Simulation summary

| Formula | Case | Functional | min. Zn-Ir interatomic distance, d_min [Å] | Bader charge of the Zn solute [e] | Normal expansion relative to the clean grain boundary [Å] |
|---|---|---|---|---|---|
| Zn solutes at the symmetric Σ11 (113)[1-10] tilt boundary in fcc Ir | solute in place of Ir, solute density per area 2.72 nm⁻² | r²SCAN | 2.55 | 0.66 | -0.02 |